Computed values

compound, case, functional, remark, harmonic wavenumber [cm-1]
α-cristobalite SiO2(101) with a single-silanol density of 4.9 nm⁻², "band of the C-H stretch of CH2 bonded to C and N (the lower in wavenumber of 2 such; one mode per cell) at the reacting site after the step O-H* + SiMe3(NEt2) → O-SiMe2(NEt2)* + CH4, 1.6 nm² cell", rev-vdW-DF2, such values missed their lab check in r2SCAN+rVV10; the product may have lower forms, 2896